First-principles data

Cs3PbLa4Ta5O21 (space group P1) by DFT-r2SCAN → density ρ 6.49 g/cm³, formation energy ΔEcp relative to the most competing phases 66 meV atom⁻¹, E_coh per atom 6.60 eV atom⁻¹